Simulation summary

When a slab model of the (100) surface of vanadium rhenium silicide VReSi₄ (approximately 8 Å in thickness, {001}-oriented in the parent tetragonal frame, germanium in place of the outermost silicon) is calculated with PBE, the density of states within about 0.2 eV of the Fermi level is 0.753 states/eV per atom.
We ran r²SCAN+D3(BJ) on a neutral vacancy on the In sublattice (V_In) in indium arsenide InAs [P3m1] (supercell of 36 atoms) (remark: doubtful: the moment doesn't fit the electron count, so bands are partly filled on this k-mesh) and found that its net spin moment of the cell is 0.869 μB and its largest spin moment on one atom is 0.073 μB.
We ran PBE on ordered Sc₀.₇₅In₀.₂₅N [Pm3̄m] and found that its volume is 11.9 Å³/atom.
When a slab model of the (0001) surface of Ru (thickness ≈ 9 Å, Fe substituted for the outermost Ru) is calculated with PBE, the net moment is 1.19 μB/atom.
We ran PBE on a (101̄0)-oriented surface of ScHf₅ intermetallic [P6̄2m] (film thickness 14.3 Å) and found that its density of states within about 0.2 eV of the Fermi level is 0.787 states/eV per atom.
We ran PBEsol on a (101̄0)-oriented surface of tantalum vanadium silicide Ta₂V₃Si [P6₃/mmc] (film thickness 8.4 Å) and found that its mean distance to the nearest neighbour is 2.488 Å, its distance between the film's outermost nuclei is 7.226 Å and its shortest distance between two atoms is 1.992 Å.
We ran PBEsol on the barium cadmium antimonide BaCd₂Sb₂ [P3̄m1] and found that its volume is 31.6 Å³/atom.
When ordered Al₀.₅In₀.₅P [P4̄m2] is calculated with LDA, the volume is 22.3 Å³/atom.
We ran PBE on substitutional In on the Si site (In_Si) in nickel silicide NiSi₂ [Fm3̄m] (substituted fraction x = 1/16) and found that its density of states within about 0.4 eV of the Fermi level is 0.286 states/eV per atom.
We ran r²SCAN on SnSi3Ge2N8 [Pm] (remark: doubtful) and found that its hole mass (harmonic mean over directions) is 1.767 m_e.
When the (100) surface of GeSiO4 [Cmmm] (12.1 Å film) is calculated with PBEsol, the ionization energy is 8.04 eV.
When a (101̄0)-oriented surface of alpha-Zr (film thickness 11.0 Å) is calculated with EAM (force field), the surface energy is 1.35 J/m2. Experimentally, Zr (α (hcp), P63/mmc) has a mean surface energy of 1.9 J/m².
We ran PBE on a (110)-oriented surface of CoPd₂Ni₂ intermetallic [I4mm] (film thickness 7.4 Å) and found that its calculated band gap is 0.00 eV.
We ran PBEsol+D3(BJ) on a neutral vacancy on the Zn sublattice (V_Zn) in smithsonite (ZnCO₃) [R3̄c] (supercell of 40 atoms) and found that its net spin moment of the cell is 1.941 μB and its largest spin moment on one atom is 0.113 μB.
When ZrTiN₂O [Cc] is calculated with MACE-MPA-0 (machine-learned potential), the shear modulus (Hill average) is 74.63 GPa, the Young's modulus (Hill average) is 195.2 GPa, the Poisson's ratio (Hill average) is 0.308, the longitudinal speed of sound in a polycrystal is 7.271 km/s, the transverse speed of sound in a polycrystal is 3.830 km/s and the elastic Debye temperature is 557.6 K.
When the copper sulfide CuS₂ [Pa3̄] is calculated with optB88-vdW, the density of states within about 0.4 eV of the Fermi level is 0.542 states/eV per atom.
We ran PBEsol on a (112̄0)-oriented surface of Si₂CGe [P3m1] (film thickness 5.2 Å) and found that its density of states within about 0.2 eV of the Fermi level is 0.514 states/eV per atom.
When the (100) surface of PtGe2 [Pnnm] (5.8 Å film) is calculated with rSCAN, the density of states within about 0.2 eV of the Fermi level is 0.542 states/eV per atom.
We ran PBE on substitutional Mg on the Al site (Mg_Al) (site 3 of 3) in gallium aluminum nitride GaAl₅N₆ [R3] (substituted fraction x = 1/20) and found that its lattice constant a is 5.463 Å, its lattice constant c is 15.22 Å, its mean distance from the doped site to its 4 nearest neighbours is 2.047 Å and its change in volume per atom is 1.003 %.
When ordered Zn₀.₅Cd₀.₅S₀.₂₅Se₀.₂₅Te₀.₅ [Pmm2] is calculated with Stillinger-Weber (force field), the shear modulus (Hill average) is 27.50 GPa, the Young's modulus (Hill average) is 71.65 GPa, the highest zone-centre vibration of the computed cell is 412.0 cm⁻¹, the energy of mixing from Cd4SSeTe2 and Zn4SSeTe2 in the Pmm2 structure is 11.39 meV/atom, the Poisson's ratio (Hill average) is 0.303 and the longitudinal speed of sound in a polycrystal is 4.200 km/s.
When substitutional In on the Ge site (In_Ge) in FeSi-type RuGe (substituted fraction x = 1/16) is calculated with LDA, the lattice constant a is 4.815 Å, the mean distance from the doped site to its 13 nearest neighbours is 2.811 Å and the change in volume per atom is 1.211 %.
When a (010)-oriented surface of brookite TiO₂ (film thickness 9.2 Å) is calculated with LDA (remark: doubtful: it includes the strain energy of another functional's geometry), the surface energy is 1.22 J/m2. Experimentally, TiO2 (brookite, Pbca) has a mean surface energy of 1 J/m² (calorimetry).
We ran GFN1-xTB (tight binding) on InGaAl4P6 [Cm] and found that its bulk modulus is 70 GPa.
When Al3Ga3As2Sb4 [C222] is calculated with RPBE (remark: doubtful: it includes the strain energy of another functional's geometry), the energy of mixing from Ga3AsSb2 and Al3AsSb2 in the I-4m2 structure is 3.482 meV/atom.